First-principles data

CdSnSbP (#24) was studied in r2SCAN+rVV10, where its bulk modulus equals 53.3 GPa.
SrCu2F8 (#12) was studied in r2SCAN+rVV10, where its bulk modulus equals 8.9 GPa.
Within DFT-r2SCAN, Ca3Ni6Si2 (#229) is found to have a bulk modulus of 105 GPa.
Sr8Cu8O17 (#12) was studied in DFT-r2SCAN, where its bulk modulus equals 116 GPa.
γ′-Fe3NiN was studied in DFT-r2SCAN, where its bulk modulus equals 207 GPa.
Within DFT-r2SCAN, barium zirconate (#74) is found to have a bulk modulus of 160 GPa.
Within DFT-r2SCAN, ZrZnGa6 (#65) is found to have a bulk modulus of 79.4 GPa.
Ni6SbAs (#123) was studied in DFT-r2SCAN, where its bulk modulus equals 171 GPa.